First-principles data

Sn3RuY [I4mm], (100) facet, 7.0 Å film
functional: GGA-PBEsol
remark: doubtful: the cell's symmetry or starting geometry may have kept it from a lower structure
vacuum work function: 4.2 eV

PtSrH4 [Immm], (001) facet, 7.0 Å film
functional: WC
ionization potential: 6.1 eV

Ti2WHfO8, (100) thin film, about 10 Å thick ({100} on the underlying tetragonal axes), with Se for the outermost O
functional: GGA-PBEsol
density of electronic states g(E) within roughly 0.2 eV on either side of the Fermi level: 0.386 states/eV per atom
spin polarization near EF: 30.57 %
largest local spin magnetic moment μ_spin: 0.700 Bohr magnetons

VTi4O8 [C2/m]
functional: GAM
density of electronic states g(E) within roughly 0.4 eV on either side of the Fermi level: 0.462 states/eV per atom
spin polarization near EF: 24.68 %
largest local spin magnetic moment μ_spin: 1.775 Bohr magnetons

B20 NiSi [P213], (001) facet, 8.9 Å film
functional: DFT-LDA
density of electronic states g(E) within roughly 0.2 eV on either side of the Fermi level: 0.317 states/eV per atom

Hf3Rh2CuGaAl2 [Amm2]
functional: GGA-PBEsol
density of electronic states g(E) within roughly 0.2 eV on either side of the Fermi level: 0.272 states/eV per atom
Hill shear modulus: 76.09 GPa
VRH-averaged elastic modulus E: 197.1 GPa
VRH Poisson's ratio: 0.295
polycrystalline longitudinal sound velocity: 4.979 km s⁻¹
polycrystalline shear wave velocity: 2.686 km s⁻¹

ScLuLa2O6 [P3m1], (11-20) facet, 5.6 Å film
functional: r2SCAN meta-GGA
calculated bandgap energy: 3.0 eV

bcc Fe [Im-3m], substitutional Pd, 12.5% Pd
functional: PBEsol+DMFT
highest long-lived on-site d-electron moment in the paramagnetic (PM) phase: 2.296 Bohr magnetons
largest instantaneous d-shell magnetic moment: 2.623 Bohr magnetons